Calculated properties

| formula | symmetry | system | method | static k value |
|---|---|---|---|---|
| CaSiTeO6 | P-6c2 | +4.5% strain applied along the [0001] axis | r²SCAN+D3(BJ)-ATM | 9 |